Simulation summary

| Formula | Symmetry | Method | Remark | Formation energy per atom [eV atom⁻¹] | experiment |
|---|---|---|---|---|---|
| TiWO4 | P21/c | LAK | doubtful: it includes the strain energy of another functional's geometry | -2.65 | - |
| Sn2ZrHfO8 | P422 | GGA-PBEsol | - | -2.62 | - |
| PbSnSi2P2As2 | Cm | GGA-PBE | doubtful: it includes the strain energy of another functional's geometry | 0.07 | - |
| GaNi3 | Pm-3m | GGA-PBEsol | - | -0.32 | - |
| Hf3Ta3Al6C10 | P-3m1 | r²SCAN | doubtful: it includes the strain energy of another functional's geometry | -0.60 | - |
| TaVS5 | P2/m | GGA-PBEsol | - | -0.57 | - |
| CsLi2CuS2 | P-6m2 | GGA-PBEsol | - | -0.16 | - |
| GeSe | P63mc | revTPSS | doubtful: it includes the strain energy of another functional's geometry | -0.09 | GeSe (Pnma): formation enthalpy -50.3 kJ/mol, or -0.261 eV/atom (298.15 K, fluorine combustion calorimetry) |
| Sn2ZrCa3O9 | Cmmm | GGA-PBE | - | -2.45 | - |
| CoNa3Cs2O4 | Ibam | PBE+U | - | -1.48 | - |
| Hf7NbSi8 | Pmmm | r²SCAN | - | -0.43 | - |
| YAgF2I2 | R3m | r2SCAN+rVV10+SOC | doubtful: it includes the strain energy of another functional's geometry | -2.27 | - |
| ordered Sn2.5Ge1.5C | I-4m2 | GGA-PBEsol | - | 0.51 | - |
| SnPb2Te4 | Ama2 | MACE-MPA-0 (machine-learned potential) | - | -0.27 | - |
| hexagonal FeMnP | - | PET-OMat-S (machine-learned potential) | - | -0.60 | - |
| Pt2Pd2GeSi | Cm | r²SCAN | - | -0.58 | - |
| RePbS2Se2 | P3m1 | rev-vdW-DF2 | - | 0.00 | - |
| ordered In0.5Ga0.5Se | P-6m2 | MACE-MPA-0+D3(BJ) (machine-learned potential) | - | -0.53 | - |
| InAlN2 | P3m1 | PET-OMAD-S (machine-learned potential) | - | -0.65 | - |
| Zn2Mg2Se3Te | Cm | revPBE | - | -0.86 | - |
| MnNaP2O7 | P-1 | PBE+U | - | -2.54 | - |
| ZnHg2S3 | C2 | GGA-PBE | - | -0.32 | - |
| ordered Cd0.25Zn0.75Te | Amm2 | GGA-PBEsol | - | -0.38 | - |
| MoCrCa2O8 | I-4m2 | LDA | doubtful: it includes the strain energy of another functional's geometry | -2.73 | - |